Simulation summary

- TlNd4Te3 in I4/mmm: r2SCAN+rVV10 (remark: 94% if the elements aren't told apart) Wulff area ratio A_{hkl}/A_total for the dominant form 63 %
- Pd3S4 in Fd-3m: r2SCAN meta-GGA bulk modulus B_0 114 GPa
- Sr3P3N7 in P2/c, No. 13, neutral N vacancy (V(N)): r2SCAN meta-GGA vacancy-induced change in total magnetic moment 1 μB
- CuPdS2 in P42/mmc, No. 131: r2SCAN meta-GGA density 5.37 g/cm³, E_compound − E_competing phases 30 meV/atom, cohesive energy (E_coh) 3.82 eV/atom, Fermi-level density of states 0.53 per eV per atom